Simulation summary

GaAlSiO5 [P-1] by evGW0 from r²SCAN → least direct gap by evGW0 8.21 eV
vacancy-ordered double perovskite TiK2Cl6 [Fm-3m] by evGW0 from PBE → least direct gap by evGW0 5.36 eV
Sr2TiGeO6 [Fm-3m] by evGW0 from r²SCAN → least direct gap by evGW0 5.34 eV
Mg2OsH6 [Fm-3m] by evGW0 from PBE → least direct gap by evGW0 5.05 eV
TaOF3 [Cmcm] by evGW0 from r²SCAN → least direct gap by evGW0 6.30 eV